First-principles data

compound	system	functional	remark	log10 of the uptake rate on Mo(110) over that on SiO2 (250 °C)
pristine Mo(110) compared to a-SiO2 with a surface OH density of 4.1 per nm²	initial uptake of MoCl5 after the inhibitor N,N-dimethylaniline (100 Pa; a full layer wherever it stays), precursor pressure of 10 Pa	transition-state theory on rev-vdW-DF2//r2SCAN+rVV10 (no better than guessing on published processes)	this method missed its lab check on sticking probabilities; first steps on ideal surfaces, not a film's selectivity; one patch of a glass that a learned potential made; the slab has a lower form; this approach missed its lab check on selectivity; uptake on Mo(110) may be too high; uptake on SiO2 may be too low	2.0